## Ni5AlSb (space group P4/mmm)
r2SCAN results
density of states at the Fermi level with spin-orbit coupling: 0.34 per eV per atom

## tetragonal U2SbO2 (space group I4/mmm, no. 139)
r2SCAN results
net spin moment: 1.0 μB/atom

## CaNpTiO6 (space group P-31c)
r2SCAN+U results
net spin moment: 0.1 μB/atom

## monoclinic Sr-Pt-Sn compound Sr2PtSn2 (space group C2/m, no. 12)
r2SCAN results
elastic tensor component C11: 72.6 GPa
elastic tensor component C12: 32.5 GPa
elastic tensor component C13: 29.8 GPa
elastic tensor component C22: 99.2 GPa
elastic tensor component C23: 40.3 GPa
elastic tensor component C33: 86.2 GPa

## Sr2AuIn5 (space group Cmcm)
r2SCAN results
Bader volume averaged over Sr sites: 21.2 Å^3
Bader volume averaged over Au sites: 37.1 Å^3
Bader volume averaged over In sites: 29.1 Å^3

## orthorhombic RuI2Cl (space group Amm2, no. 38)
r2SCAN+rVV10 results
absorptance averaged over the solar spectrum in the opaque limit: 71 %
daylight transmittance of a 10 nm film: 53 %
bandwidth of hyperbolic dispersion: 0.00 eV
interband ε_2 averaged over 800–2500 nm: 2.6

## rhombohedral copper selenide Cu3Se2 (space group R32, no. 155)
r2SCAN results
compression modulus: 74 GPa

## monoclinic Mn2TeS6 (space group C2/m, no. 12)
r2SCAN+rVV10 results
elastic tensor component C11: 42.8 GPa
elastic tensor component C12: 19.2 GPa
elastic tensor component C13: 39.8 GPa
elastic tensor component C22: 130 GPa
elastic tensor component C23: 17.3 GPa
elastic tensor component C33: 61.0 GPa

## tetragonal ordered Ba0.75Sr0.25Zn (space group P4/mmm, no. 123)
r2SCAN results
plasma energy ħω_p: 4.32 eV
rms electron group velocity at E_F: 5.79 ×10⁵ m/s
resistivity–mean free path product (ρλ): 15.9 ×10⁻¹⁶ Ω m²
lowest Drude plasma frequency: 3.89 eV
highest plasma frequency ω_p in any direction: 4.52 eV
product of bulk resistivity and mean free path (ρ_0λ) along the optimal axis: 14.3 ×10⁻¹⁶ Ω m²

## monoclinic indium tin bromide In2Sn3Br8 (space group C2/m, no. 12)
HSE06 results
calculated smallest direct band-gap energy E_g,dir: 2.17 eV
calculated band gap including spin-orbit coupling: 2.12 eV
calculated E_g^dir (with SOC): 2.12 eV

## monoclinic yttrium palladium fluoride YPd2F8 (space group C2/m, no. 12)
r2SCAN results
mean atomic volume: 15 Å³ per atom

## C2H2BNF4 (space group P21)
r2SCAN+rVV10 results
conduction-band effective mass: 13.00 m_0